DFT results

Q: What does r2SCAN give for Sr3Zn4Sn2 (C2/m, no. 12)?
A: The total DOS at the Fermi energy calculated with SOC is 0.37 per eV per atom.

Task: estimate the r2SCAN result for Sc4GeTe2Se (P2/m, no. 10).
Answer: total DOS at the Fermi energy calculated with SOC 0.44 per eV per atom

Q: What does r2SCAN give for Mg6Pt2Ag (P-3m1)?
A: The total DOS at the Fermi energy calculated with SOC is 0.35 per eV per atom.

Q: What does r2SCAN give for Sc2PtZn3 (Fmmm, no. 69)?
A: The total DOS at the Fermi energy calculated with SOC is 0.46 per eV per atom and the cohesive energy including spin-orbit coupling is 3.59 eV per atom.

Task: estimate the r2SCAN result for AgAu3 (I4/mmm, no. 139).
Answer: total DOS at the Fermi energy calculated with SOC 0.26 per eV per atom

Q: What does r2SCAN give for BaNiIrZn (R3m, no. 160)?
A: The total DOS at the Fermi energy calculated with SOC is 0.62 per eV per atom.

Q: What does r2SCAN give for Zr5Sb4 (P63/mcm, no. 193)?
A: The total DOS at the Fermi energy calculated with SOC is 0.69 per eV per atom.

Q: What does r2SCAN give for Zr3RuIr2Ga3 (P-62m, no. 189)?
A: The total DOS at the Fermi energy calculated with SOC is 0.57 per eV per atom.

Q: What does r2SCAN give for Fe5Rh4Ir (P4/mmm, no. 123)?
A: The total DOS at the Fermi energy calculated with SOC is 0.80 per eV per atom and the cohesive energy including spin-orbit coupling is 5.26 eV per atom.

Q: What does r2SCAN give for TaCu2Zn (P4/mmm, no. 123)?
A: The total DOS at the Fermi energy calculated with SOC is 0.62 per eV per atom and the cohesive energy including spin-orbit coupling is 4.20 eV per atom.

Q: What does r²SCAN+rVV10 give for PtBi3Te (P21/m, no. 11)?
A: The total DOS at the Fermi energy calculated with SOC is 0.33 per eV per atom.

Q: What does r2SCAN give for TaAl12 (Im-3, no. 204)?
A: The total DOS at the Fermi energy calculated with SOC is 0.53 per eV per atom and the cohesive energy including spin-orbit coupling is 3.94 eV per atom.

Q: What does r2SCAN give for SrAu4Al8Si (I4/mmm, no. 139)?
A: The total DOS at the Fermi energy calculated with SOC is 0.23 per eV per atom.

Task: estimate the r2SCAN result for Ta10Ge7 (P-31m).
Answer: total DOS at the Fermi energy calculated with SOC 0.43 per eV per atom

Q: What does r2SCAN give for Ba2CaAuO6 (Fm-3m, no. 225)?
A: The total DOS at the Fermi energy calculated with SOC is 0.81 per eV per atom.

Task: estimate the r2SCAN result for Ta3V3Ir2 (R32, no. 155).
Answer: total DOS at the Fermi energy calculated with SOC 0.43 per eV per atom and cohesive energy including spin-orbit coupling 6.70 eV per atom

Q: What does r2SCAN give for Ba2Pd4InSn3 (P-4m2, no. 115)?
A: The total DOS at the Fermi energy calculated with SOC is 0.66 per eV per atom.

Q: What does r2SCAN give for Sr2Pt4Al3Si (P-4m2)?
A: The total DOS at the Fermi energy calculated with SOC is 0.49 per eV per atom.

Q: What does r2SCAN give for Hf10Ga6C (P-31m, no. 162)?
A: The total DOS at the Fermi energy calculated with SOC is 0.63 per eV per atom.

Task: estimate the r²SCAN+rVV10 result for SnTe2Se (Cmcm, no. 63).
Answer: total DOS at the Fermi energy calculated with SOC 0.37 per eV per atom

Task: estimate the r2SCAN result for TaRuPdPt (Pmmm, no. 47).
Answer: total DOS at the Fermi energy calculated with SOC 0.68 per eV per atom

Task: estimate the r2SCAN result for YRh2Sn (Fm-3m, no. 225).
Answer: total DOS at the Fermi energy calculated with SOC 0.52 per eV per atom

Q: What does r2SCAN give for ThFe2Al10 (Cmcm, no. 63)?
A: The total DOS at the Fermi energy calculated with SOC is 0.21 per eV per atom.

Q: What does r2SCAN give for YMgInSn (Pmmm)?
A: The total DOS at the Fermi energy calculated with SOC is 0.42 per eV per atom.

Q: What does r2SCAN give for Ta3Fe2Ru (P4/mmm, no. 123)?
A: The total DOS at the Fermi energy calculated with SOC is 0.59 per eV per atom and the cohesive energy including spin-orbit coupling is 6.51 eV per atom.

Q: What does r2SCAN give for Sc2AgAu3 (P4mm, no. 99)?
A: The total DOS at the Fermi energy calculated with SOC is 0.32 per eV per atom.

Task: estimate the r2SCAN result for Hf5Co4Ru (P4/mmm).
Answer: total DOS at the Fermi energy calculated with SOC 0.38 per eV per atom and cohesive energy including spin-orbit coupling 5.98 eV per atom

Task: estimate the r2SCAN result for V2Pd9Au (P4/mmm, no. 123).
Answer: total DOS at the Fermi energy calculated with SOC 0.88 per eV per atom

Task: estimate the r2SCAN result for YNpAs2 (P4/mmm, no. 123).
Answer: total DOS at the Fermi energy calculated with SOC 0.34 per eV per atom

Task: estimate the r2SCAN result for TiTaInC (P-6m2, no. 187).
Answer: total DOS at the Fermi energy calculated with SOC 0.36 per eV per atom

Q: What does r2SCAN give for Tm2ReC2 (Pnma, no. 62)?
A: The total DOS at the Fermi energy calculated with SOC is 0.36 per eV per atom.

Task: estimate the r2SCAN result for Ca2IrAu (P4/mmm, no. 123).
Answer: total DOS at the Fermi energy calculated with SOC 0.29 per eV per atom